First-principles data

* CaCl5Pd [C2/c, No. 15]: r²SCAN lowest optical-branch frequency at the BZ center (negative for an imaginary mode) -99.73 1/cm
* Ge2S3Te [Pmn21]: r2SCAN+rVV10 lowest optical-branch frequency at the BZ center (negative for an imaginary mode) 11.99 1/cm
* delafossite CuO2Y [R-3m, No. 166], under uniaxial strain of +1% in the [11-20] direction: r²SCAN lowest optical-branch frequency at the BZ center (negative for an imaginary mode) 126.1 1/cm, average high-frequency dielectric constant 4.626, static refractive index n(0) averaged over directions 2.151
* AsO4Rb3 [P6_3, No. 173]: HSE06 lowest optical-branch frequency at the BZ center (negative for an imaginary mode) 39.50 1/cm
* AsAuBaCa [F-43m, No. 216]: PBEsol lowest optical-branch frequency at the BZ center (negative for an imaginary mode) 62.11 1/cm, optical birefringence (extraordinary minus ordinary) 0.000
* InO2Sc [R-3m, No. 166]: MACE-MPA-0 (machine-learned potential) lowest optical-branch frequency at the BZ center (negative for an imaginary mode) 92.72 1/cm
* Mn3Nb2V [P4/mmm, No. 123]: PBEsol lowest optical-branch frequency at the BZ center (negative for an imaginary mode) 101.1 1/cm
* AsGaIn5P5 [Pmm2, No. 25]: r²SCAN lowest optical-branch frequency at the BZ center (negative for an imaginary mode) 45.83 1/cm, isotropic average of the lattice thermal conductivity tensor at 300 K 24.23 W/m-K, directionally averaged lattice thermal conductivity at 300 K without isotope scattering 24.41 W/m-K
* AlP [P4_2/mnm, No. 136], lattice fixed to that of AlAs: LDA lowest optical-branch frequency at the BZ center (negative for an imaginary mode) 75.90 1/cm
* PdTe2 [P-3m1, No. 164], under uniaxial strain of -2.25% in the [0001] direction: r²SCAN lowest optical-branch frequency at the BZ center (negative for an imaginary mode) 73.23 1/cm
* NbRu2Ga [Fm-3m], on the lattice of VRu2Ga: PBEsol lowest optical-branch frequency at the BZ center (negative for an imaginary mode) 231.3 1/cm
* Ba2BrN2 [C2/c, No. 15]: PET-MAD-S 1.6 (machine-learned potential) lowest optical-branch frequency at the BZ center (negative for an imaginary mode) 64.78 1/cm
* NbRh [P2/m, No. 10], at p = 9 GPa: PET-OMat-S (machine-learned potential) lowest optical-branch frequency at the BZ center (negative for an imaginary mode) 91.52 1/cm
* Ba2OS3Ti [Immm, No. 71]: PBEsol+U lowest optical-branch frequency at the BZ center (negative for an imaginary mode) -317.5 1/cm
* AlGeNi [F-43m, No. 216], at p = 4 GPa: LDA lowest optical-branch frequency at the BZ center (negative for an imaginary mode) 224.1 1/cm
* Sr2CdP2 [Cmc21]: r²SCAN lowest optical-branch frequency at the BZ center (negative for an imaginary mode) 73.34 1/cm
* HgZnCdSe3 [Cc], +2% uniaxial strain along [010], other dimensions held: HSE06 lowest optical-branch frequency at the BZ center (negative for an imaginary mode) 31.30 1/cm
* Ga2H6Ra [R3m, No. 160]: PET-MAD-S 1.6+D3(BJ) (machine-learned potential) lowest optical-branch frequency at the BZ center (negative for an imaginary mode) 65.82 1/cm
* Cu2P2Ti [P-3m1, No. 164]: WC lowest optical-branch frequency at the BZ center (negative for an imaginary mode) 129.6 1/cm
* PdS2Ti [R-3m, No. 166]: PBEsol lowest optical-branch frequency at the BZ center (negative for an imaginary mode) 81.09 1/cm
* Au3NbTe4 [P-43m, No. 215]: LDA lowest optical-branch frequency at the BZ center (negative for an imaginary mode) 39.55 1/cm
* GaRu3Sc2 [Cmmm, No. 65]: HSE12s lowest optical-branch frequency at the BZ center (negative for an imaginary mode) 120.8 1/cm
* AsBaO3 [R3m, No. 160]: MACE-MPA-0 (machine-learned potential) lowest optical-branch frequency at the BZ center (negative for an imaginary mode) -117.1 1/cm
* ZrPtPdZn [Imm2], on the lattice of ZrPtNiZn: HSEsol lowest optical-branch frequency at the BZ center (negative for an imaginary mode) 110.1 1/cm